Calculated properties

In dangling bond (backed by two P and one O) with Si in place of the In near the interface of Al2O3 on In-terminated InP(001), depth 0.3 Å in InP from interface 2, between its lower cation-terminated (001) face and Al2O3 / r²SCAN (remark: one site in one model; one charge is only metastable; the defect moves or rebonds away from this site; the same calculation in HSE06 missed its lab check) / defect transition level (+1/-2) above E_V of InP: 1.71 eV / defect transition level (-1/-2) above E_V of InP: 1.60 eV